First-principles data

When Ar solute atom at the Σ3 (111) symmetric tilt grain boundary about [1-10] in fcc Cu (1 solute atom per 0.66 nm²) is calculated with DFT-PBEsol (remark: only its sign in r2SCAN was checked against measurements), the Rice-Wang change in the work of separation per solute atom (negative if embrittling) (solute left where the cleavage finds it) is -4.94 eV. When the gas-phase dissociation Ti(OMe)4(SMe2)⁻ → Ti(OMe)4⁻ + Me2S is calculated with ωB97M-V//ωB97X-D3(BJ) (remark: not checked against measurements), the dissociation energy at 0 K is 0.43 eV. When chlorine at an interstitial site in Fe [#229] (FM, most stable site, μ_Cl from Cl2 gas) is calculated with PBEsol on rescaled RPBE geometries (remark: not checked against measurements; the small cell strains the interstitial, raising its energy), the solution energy (without zero-point energy) is 4.64 eV and the solution energy (with zero-point energy from RPBE) is 4.69 eV. We ran HSE06-D3(BJ)//r²SCAN+rVV10 on the reaction O-H* + InEt3 → O-InEt2* + C2H6 (first ligand exchange) on α-cristobalite SiO2(101) with a single-silanol density of 4.9 nm⁻² (lateral cell size 1.63 nm²) (remark: not checked against measurements) and found that its adsorption energy before reaction (negative if bound) is -1.05 eV, its reaction energy (from the separated reactants to the separated products) is -2.02 eV, its reaction energy (from the separated reactants to the adsorbed products, before desorption) is -2.31 eV and its desorption energy of the gaseous product is 0.29 eV. We ran DFT-HSE06 on interstitial H near the interface of pseudomorphic In0.5Ga0.5As on InP(001) (3.1 Å into the In0.5Ga0.5As from interface 1, bonded to 1 As at charge +1, bonded to 1 Ga at charge -1) (remark: one site in one model; its depth differs with its charge) and found that its net spin moment (charge state -1) is 0.00 μB, its length of the H atom's shortest bond, to Ga (charge state -1) is 1.641 Å and its intrinsic atomic orbital (IAO) charge of the H atom (charge state -1) is -0.19 e. When Ir on Ga's site in beta-Ga2O3 [C2/m] (on the Ga site with 6 O neighbours at a mean 2.00 Å, net spin 1 μB at charge +1 and 0 μB at charge 0) is calculated with HISS + one-dimensional multiphonon theory with HSE06 coupling (remark: other routes probably dominate; such values missed their lab check badly, and real capture can be far faster), the direct multiphonon capture cross-section at 300 K (electron capture at charge +1) is 1.1e-22 cm². When a silicon dangling bond with C_2O back-bonds near the interface of a SiO2 layer on 3C-SiC(001) (0.7 Å into the 3C-SiC from interface 1) is calculated with TASK (remark: one site in one model; shallow levels aren't counted), the stable charge with the Fermi level at the VBM of 3C-SiC is 1 e and the stable charge with the Fermi level at the CBM of 3C-SiC is 0.00 e. We ran HSE06 on r²SCAN geometries on an O atom (bonded to 1 In, 2 Ga and 1 Zn; 3.62 Å from the defect) at interstitial H (charge -1; as a hydroxyl; nearest metals Ga at 2.5 Å, Ga at 2.5 Å, Ga at 2.8 Å, In at 2.8 Å and In at 3.0 Å) in amorphous mixed oxide of indium, gallium and zinc in the atomic proportions 1:2:1 (remark: such values missed their lab check; a learned potential made the glass; it may ionize in a larger cell; metals trap two of the electrons, and in HSE06 such forms are almost never as stable as charge +1; includes a lasting rearrangement of the glass) and found that its quadrupole coupling C_Q of ¹⁷O is 1.47 MHz. When indium diffusion by exchange with a vacancy in Ti5Si3 [#193] (Ti-site substitutional–vacancy pair, vacancy also on the Ti site) is calculated with RPBE on r²SCAN geometries (remark: not checked against measurements; an upper bound; activation energies built on it missed their lab check), the migration barrier (along [001]) is 2.50 eV, the upper bound on the migration barrier (in all three dimensions) is 3.46 eV and the top of the highest hop in which the guest moves (above the lowest guest-vacancy pair) is 0.92 eV. When interstitial oxygen near the interface of SiO2 on (001) Si under a biaxial tension of 1.5% (5.1 Å into amorphous SiO2 from interface 2, bonded to 1 O + 1 Si at charge 0 and to 2 Si at charge -2) is calculated with HISS (remark: one site in one model; the defect moves or rebonds away from this site; not converged with the cell's size; its depth differs with its charge; the same calculation in HSE06 missed its lab check), the effective correlation energy U (charge -1) is 0.98 eV. When the band of the Si-O stretch of O bonded to Mo and Si (mixed with the Mo-O stretch of O bonded to Mo and Si; motion of the slab's own bonds; one mode per cell) at the reacting site after the step O-H* + MoO2Cl2 → O-MoO2Cl* + HCl on Si(111), with one OH on each top Si atom (1.2 nm² cell) is calculated with rev-vdW-DF2 (remark: not checked against measurements; an idealized termination; the product may have lower forms), the infrared intensity (per cell, field normal to the surface) is 1.9 km/mol. When a complex of a calcium-for-hafnium substitution and a zirconium-for-hafnium substitution in baddeleyite-type HfO2 (charge -2, atom: Ca with 7 O at 2.20 to 2.40 Å, part of the defect) is calculated with PBEsol ΔSCF on r²SCAN geometries (remark: such values missed their lab check, which had only other elements), the core-level Ca 2p binding-energy shift (relative to Ca on Hf's site at charge -2) is 0.03 eV.